Calculated properties

With DFT (r2SCAN), we obtain for löllingite (FeAs2) a modulus of rigidity of 127 GPa and an E-modulus of 297 GPa.
Calculations on GaGe2Si4As [Pmm2] with DFT (r2SCAN) yield a modulus of rigidity of 59 GPa and an E-modulus of 144 GPa.